Simulation summary

We ran DFT-PBEsol on ScCdInO4 (R3m) (remark: without LO-TO splitting) and found that its highest phonon wavenumber at q = 0 (without LO–TO splitting) is 575 cm^-1.
When rhombohedral ordered Sc0.5In0.5N (R-3m, no. 166) (biaxially strained by +3% in the (11-20) plane, cell otherwise fixed) is calculated with PET-OMat-S (machine-learned potential) (remark: without LO-TO splitting), the highest phonon wavenumber at q = 0 (without LO–TO splitting) is 515 cm^-1.